[r2SCAN+rVV10] wurtzite GaN with Lu on 25% of the cation sites, stress-free, one quasi-random Ga36Lu12N48 cell, single domain (remark: this method missed its lab check): piezoelectric charge constant d33 = 9.7 pm/V, piezoelectric charge constant d31 = -4.1 pm/V, piezoelectric charge constant d15 = -3.9 pm/V, d33,f (clamped film, along c) = 5.89 pm/V